First-principles data

| crystal | system | theory | remark | energy change from the isolated neutral dangling bond and gaseous H2O to the final state [eV] |
|---|---|---|---|---|
| dangling bond on a Ge atom back-bonded to two Ge and one Si, near the interface between SiO2 and unstrained Si0.25Ge0.75(001) | 0.5 Å into the Si0.25Ge0.75 from interface 2, total charge 0, reaction: Ge• + H2O → Ge-OH + H | HISS | one path at one site in one model; the released atom ends up bonded, not free; an end point may not be fully relaxed; the path dips below its end; not checked against measurements | 1.63 |
| germanium dangling bond with two Ge neighbors and one O neighbor, near the interface between Ge(001) and HfO2 | 0.4 Å into the Ge from interface 2, the lower (001) face of Ge against HfO2, total charge 0, reaction: Ge• + H2O → Ge-OH + H | RPBE | one path at one site in one model; the released atom ends up bonded, not free; may include a change elsewhere in the stack; not checked against measurements | 1.26 |
| a Si dangling bond (backed by three O) near the interface of nitrided SiO2 on Si0.75Ge0.25(110) strained to Si | 6.1 Å into the amorphous SiO2 from interface 1, total charge 0, reaction: Si• + H2O → Si-OH + H | LC-ωPBE | one path at one site in one model; the bonds that change differ from those named; only one step of a longer route, starting from an intermediate; the products have a lower arrangement; not checked against measurements | -0.54 |